DFT results

1. hydroxylated α-cristobalite SiO2(101) with 4.9 single silanols per nm², reaction O-BiCl2* + Sb(SiMe3)3 → O-BiCl(Sb(SiMe3)2)* + SiMe3Cl (ligand swap with a co-reactant; following O-H* + BiCl3 → O-BiCl2* + HCl; the grafted Bi is bonded to one O of the surface), surface supercell of 1.63 nm²: r2SCAN+rVV10 Bi-Sb bond length of the newly formed bond in the product 2.92 Å